First-principles data

crystal & space group & functional & result \\
\hline
RbNa2TaO4 & I-42m & DFT-r2SCAN & mean Bader charge (Rb) 0.84 e; mean Bader charge (Na) 0.88 e; mean Bader charge (Ta) 2.74 e; mean Bader charge (O) -1.34 e \\
h-HoMnO$_{3}$ & - & r2SCAN+U & mean Bader charge (Ho) 2.20 e; mean Bader charge (Mn) 1.79 e; mean Bader charge (O) -1.33 e \\
YBiSn$_{2}$O$_{7}$ & Imma, No. 74 & DFT-r2SCAN & mean Bader charge (Y) 2.29 e; mean Bader charge (Bi) 2.00 e; mean Bader charge (Sn) 2.58 e; mean Bader charge (O) -1.35 e \\
CsNaCuAs & P2$_{1}$/m, No. 11 & r2SCAN+rVV10 & mean Bader charge (Cs) 0.68 e; mean Bader charge (Na) 0.79 e; mean Bader charge (Cu) -0.10 e; mean Bader charge (As) -1.37 e \\